We ran DFT (r2SCAN) on tetragonal Ga₃GdGeNi (space group I4mm, tetragonal) and found that its theoretical density is 7.87 g/cm^3, its ΔE vs. competing phases is 31 meV per atom, its E_coh is 4.04 eV/atom and its total DOS at the Fermi energy is 0.36 per eV per atom.
When the monoclinic As₄Hf₃Ni₄(100) surface (space group Pm, monoclinic) is calculated with the study of adsorption in BEEF-vdW (on RPBE's structures), the standard deviation of the hydrogen adsorption energy over the BEEF-vdW ensemble is 0.12 eV, the standard deviation of the chlorine adsorption energy over the BEEF-vdW ensemble is 0.14 eV and the BEEF-vdW ensemble uncertainty in the adsorption energy difference between H and Cl is 0.07 eV.
When the (20-1) surface of CsCr5S8 (space group C2/m) is calculated with the study of adsorption in HSE06 (starting from r2SCAN's structures), the hydrogen adsorption energy calculated with the HSE06 hybrid functional is 0.52 eV.
When the (001) surface of In5Bi2Te (space group Cm) is calculated with RPBE, the surface energy γ is 0.1 J/m².
We ran DFT (r2SCAN) on the (010) surface of Hf2Cu2Ga3 (space group Cmmm) (remark: on (010), next to Hf) and found that its adsorption energy ΔE_ads of NH₃ dissociated into neighboring fragments, calculated with r2SCAN is -1.57 eV.
We ran HSEsol on monoclinic Bi₇Cl₄₀InK₁₆ (space group Cm, monoclinic) and found that its E_form is -1.6 eV/atom.
We ran the study of a defect (r2SCAN, against HSE06's band edges) on interstitial Cu in Zr3O3N2 (space group Cmcm) and found that its defect formation energy for a midgap Fermi level, minimized over the allowed atomic chemical potentials is 1.21 eV and its midgap interstitial formation energy E_form relative to the elemental phase is 1.21 eV.
We ran r2SCAN+D4 on hexagonal Hg₂La (space group P6/mmm, hexagonal) and found that its max. atomic moment is 0.13 μB, its saturation magnetic polarisation Js is 0.04 T, its magnitude of the spin polarisation P at the Fermi energy is 25 % and its energy advantage of parallel spin alignment over the best alternative arrangement is 8 meV per magnetic atom.
When tetragonal CoNbO₄ (space group I4₁md, tetragonal) is calculated with r2SCAN+rVV10, the K0 is 245 GPa.
We ran r2SCAN+rVV10 on monoclinic AsO₄TlZn (space group P2₁, monoclinic) and found that its computed E_gap is 3.6 eV.
When orthorhombic Rb₂SSe₂ (space group Cmc2₁, orthorhombic) is calculated with r2SCAN+rVV10, the K0 is 17 GPa.
We ran DFT (r2SCAN) on tetragonal GeZn₂Zr (space group P4/mmm, tetragonal) and found that its volume is 16 Å^3/atom.
When hexagonal GaTeY₂ (space group P6₃/mmc, hexagonal) is calculated with r2SCAN+rVV10, the volume is 28 Å^3/atom.
When a neutral Te vacancy in MgCd4Te5 (space group I-4m2) (Te-rich) is calculated with r2SCAN+rVV10, the formation energy is 2.8 eV.
We ran DFT (r2SCAN) on the cubic NbRe₂Ti(311) surface (space group Fm3̄m, cubic) and found that its surface energy γ is 3.4 J/m².
When orthorhombic F₅SbSr (space group Pbcm, orthorhombic) is calculated with DD-RSH-CAM with spin-orbit coupling, the computed difference between the lowest direct and fundamental band gaps (E_dir − Eg) in DD-RSH-CAM is 0.19 eV.
When monoclinic GeO₅Sc₂ (space group C2/c, monoclinic) is calculated with hybrid DFT (HSE06), the computed E_gap is 6.1 eV.
When rhombohedral GeIn₂Se (space group R3̄m, rhombohedral) is calculated with r2SCAN+rVV10, the volume is 28 Å^3/atom.
When the cubic terbium titanate(110) surface (space group Fd3̄m, cubic) is calculated with DFT (r2SCAN), the surface energy γ is 1.3 J/m².
When Fe5Ni3 (space group P4/mmm) (elements: metals) is calculated with DFT (r2SCAN), the lowest antisite pair formation energy is 0.35 eV.
When NaBO2 (space group R-3c) is calculated with DFT (r2SCAN), the magnetization M is 0.0 Bohr magnetons per atom.
When Rh4GaSi3 (space group Pm) is calculated with DFT (r2SCAN), the volume is 14 Å^3/atom.
We ran r2SCAN+rVV10 on the cubic Ba₃Nb₄O₁₂(411) surface (space group Im3̄m, cubic) and found that its surface energy γ is 1.3 J/m².
We ran DFT (r2SCAN) on the hexagonal B₂CeRh₃(101̄1) surface (space group P6/mmm, hexagonal) and found that its surface energy γ is 1.7 J/m².